{"formula": "quartz (SiO2)", "sg": "P3221", "case": "diffusion of interstitial hafnium, path: the lowest for long-range travel along one line, charge +4", "xc": "DFT-HSE06", "remark": "depends on the cell's size; not checked against measurements", "activation barrier for hopping [eV]": 0.98}